1. interstitial O$_2$ molecule in a-InGaZnO of composition In:Ga:Zn = 4:2:3: DFT (r2SCAN) (remark: a learned potential made the glass; not checked against measurements, and a related check on crystals missed) standard deviation over sites beside voids of the effective correlation energy U 0.15 eV